DFT results

[MACE-MPA-0 (machine-learned potential)] NiCoGeSi in #26: B_0 = 165 GPa
[MACE-MPA-0 (machine-learned potential)] fcc Ag: B_0 = 82 GPa; vs measured: bulk modulus 103 GPa (fcc, polycrystal)
[GFN1-xTB (tight binding)] Sn2GeSi7 in Cm: B_0 = 81 GPa
[GGA-PBE] Al5GaAsP5 in #25: B_0 = 79 GPa
[SevenNet-0 (machine-learned potential)] Ag10SbPS8 in #8: B_0 = 20 GPa
[GGA-PBEsol] Cr2ThB6 in #71: B_0 = 260 GPa
[PBE+U] cubic Ag2O in Pn-3m: B_0 = 74 GPa
[PET-OMat-S (machine-learned potential)] Al3As2P in #36: B_0 = 71 GPa
[GGA-PBEsol] Cu4ScY3 in #229: B_0 = 82 GPa
[PET-OMat-S (machine-learned potential)] Al8NbTi2 in #8: B_0 = 111 GPa
[MACE-MPA-0 (machine-learned potential)] AlGa2N2Sb in #8: B_0 = 43 GPa
[PET-OMat-S (machine-learned potential)] Fe4B3 in #15: B_0 = 233 GPa